Computed values

Within r²SCAN, titanium monoxide (P6̄2m) (ε_biax = -1.5% in the (0001) plane) (remark: doubtful) is found to have a strain energy of 6.989 meV per atom.
BST50 (R3m) was studied in GGA-PBEsol, where its K0 equals 138 GPa.